Computed values

When Al-site Y next to Al-site Mg (YAl–MgAl) in wurtzite AlN (charge 0, spin 1/2, about Cs symmetry, nucleus: Al with 4 N at 1.87 to 1.90 Å, 4.52 Å from the atom with the most spin, mean of 2 alike) is calculated with DD-PBE0 on HSE06 geometries (remark: the isotropic part lacks core polarization), the isotropic component of the aluminum-27 hyperfine interaction is 1.31 MHz and the axial part b of the aluminum-27 hyperfine interaction (A∥ = A_iso + 2b) is 1.34 MHz.

When Al-site Zn next to Al-site Ge (ZnAl–GeAl) in alpha-Al₂O₃ (charge -1, spin 1/2, about C3 symmetry, nucleus: Al with 6 O at 1.83 to 2.00 Å, 3.46 Å from the atom with the most spin, mean of 3 alike) is calculated with r²SCAN on HSE06 geometries (remark: this charge is never the stable one; the isotropic part lacks core polarization), the isotropic component of the aluminum-27 hyperfine interaction is 7.18 MHz and the axial part b of the aluminum-27 hyperfine interaction (A∥ = A_iso + 2b) is 0.57 MHz.